Simulation summary

crystal	space group	functional	mass density [g cm⁻³]	formation energy ΔE<sub>cp</sub> relative to the most competing phases [meV per atom]	cohesive energy E<sub>c</sub> [eV atom⁻¹]	density of states at the Fermi energy [per eV per atom]
Co6InN3	Cmmm	DFT-r2SCAN	5.20	60	4.48	0.45